Simulation summary

DFT (PBEsol) run on K3H2F (Immm, no. 71), (100) facet, 9.7 Å film finished: theoretical band gap = 2.74 eV
HSE06 hybrid DFT run on Mg3RhCu2In3 (P-62m, no. 189), (10-10) facet, 13.1 Å film (remark: doubtful: it includes the strain energy of another functional's geometry) finished: surface energy = 0.86 J/m²
r2SCAN+SOC run on ZrNbCu2Si4 (P4mm, no. 99), Ta substituting for Zr, 1 in 4 finished: density of states within about 0.4 eV of the Fermi level = 0.197 states/eV per atom
MACE-MPA-0 (machine-learned potential) run on MoPt2Se5Te (Cm, no. 8) (remark: doubtful: it includes the strain energy of another functional's geometry) finished: energy of formation = -0.32 eV per atom
HSE06 hybrid DFT run on SrInN (P4/nmm, no. 129), (100) facet, 3.8 Å film finished: theoretical smallest direct gap = 1.149 eV
r2SCAN meta-GGA run on HfIr2In (I4/mmm, no. 139), neutral In antisite on the Hf site, 32-atom cell finished: density of states within about 0.4 eV of the Fermi level = 0.231 states/eV per atom
r2SCAN meta-GGA run on MgPdGa (I4mm, no. 107), (100) facet, 8.1 Å film finished: surface energy = 1.32 J/m²
BEEF-vdW run on Zr2NiZn3, film with its surfaces parallel to the (10-10) planes, about 9 Å thick (on the ordered crystal's own axes) finished: net moment = 0.22 μB per atom
r2SCAN meta-GGA run on AlB2-type MgB2 (P6/mmm), Bi substituting for Mg, 1 in 8 finished: lattice constant a = 3.101 Å, lattice constant c = 3.618 Å, mean distance from the doped site to its 12 nearest neighbours = 2.630 Å, change in volume per atom = 5.290 %
DFT-LDA run on GeAsSe, sheet finished: electron affinity = 4.26 eV
PET-MAD-S 1.6 (machine-learned potential) run on In5Ga3Sb8 (P1), Ge substituting for Ga (site 3 of 3), 1 in 6 finished: substitution energy = 0.86 eV
r2SCAN meta-GGA run on ordered Ba0.5Ca0.5Mg2Bi2 (Cmmm, no. 65) finished: theoretical band gap = 0.27 eV